First-principles data

crystal, space group, system, method, result, observed
Bi6OsO12, R-3, -, r²SCAN, density 9.38 g/cm³; energy above competing phases 10 meV/atom; cohesive energy 4.20 eV/atom; states at Fermi level 0.14 per eV per atom, -
orthorhombic BTi, Cmcm, -, r²SCAN, density 4.60 g/cm³; energy above competing phases -14 meV/atom; cohesive energy 6.33 eV/atom; states at Fermi level 0.46 per eV per atom, "BTi (Pnma): density = 4.5 g/cm³, cohesive energy = 279 kcal/mol, or 6.05 eV per atom (298 K)"
hexagonal B2Ta, -, -, LDA, density 12.67 g/cm³; energy above competing phases 29 meV/atom; states at Fermi level 0.31 per eV per atom, "density = 12.6 g/cm³ (AlB2 type, X-ray density)"
cubic InNi4Zr, F-43m, -, r²SCAN, density 9.06 g/cm³; energy above competing phases -13 meV/atom; cohesive energy 4.83 eV/atom; states at Fermi level 0.79 per eV per atom, -
Cd(C5H3O2N2)(N3), P21/c, -, r²SCAN, density 2.11 g/cm³; energy above competing phases 284 meV/atom; cohesive energy 4.86 eV/atom, -
monoclinic O4PSb, P21/m, -, r2SCAN+rVV10, density 4.46 g/cm³; energy above competing phases -73 meV/atom; cohesive energy 5.02 eV/atom, density = 4.45 g/cm³ (X-ray density)
orthorhombic Cd5S4Se, Cmc21, -, r2SCAN+rVV10, density 4.98 g/cm³; energy above competing phases 2 meV/atom; cohesive energy 2.94 eV/atom, -
cubic AlOs, Pm-3m, -, r2SCAN-L, density 13.28 g/cm³; states at Fermi level 0.66 per eV per atom, density = 13.288 g/cm³ (X-ray)
tetragonal O3Sc4, I4/mmm, spin polarization neglected, r²SCAN, density 4.23 g/cm³; cohesive energy 6.19 eV/atom; states at Fermi level 0.636 per eV per atom, -
monoclinic FeO10P2Ti2, P21/c, -, r2SCAN+U, density 3.54 g/cm³; energy above competing phases -7 meV/atom, -
alpha-Cu3O8V2, P-1, -, r2SCAN+U+rVV10, density 4.59 g/cm³; energy above competing phases 11 meV/atom, "density = 4.5 g/cm³ (mcbirneyite, calculated from X-ray cell)"
trigonal Hf2N, P-3m1, -, r²SCAN, density 13.25 g/cm³; cohesive energy 7.20 eV/atom; states at Fermi level 0.709 per eV per atom, -
Pr2Ni3Ga, R-3m, -, r²SCAN, density 8.45 g/cm³; energy above competing phases 107 meV/atom; states at Fermi level 0.89 per eV per atom, -
orthorhombic FeHf4N2, Cmcm, -, r²SCAN, density 13.09 g/cm³; energy above competing phases 29 meV/atom; cohesive energy 6.85 eV/atom; states at Fermi level 0.38 per eV per atom, -
Ir2O7Pb2 pyrochlore, -, -, r²SCAN, density 11.16 g/cm³; energy above competing phases -25 meV/atom; cohesive energy 4.72 eV/atom, -
orthorhombic Cd2Se3Zn, Imm2, -, r2SCAN+rVV10, density 5.56 g/cm³; energy above competing phases 8 meV/atom; cohesive energy 2.83 eV/atom, -